First-principles data

Crystal & Case & Theory & ⟨d(C–B)⟩ over 3 B neighbors of the defect C [Å] \\
\hline
c-boron nitride & C$_{\mathrm{N}}$-Mg$_{\mathrm{B}}$, -1 charge state, C_3v configuration & PBEsol at r2SCAN's lattice & 1.530 \\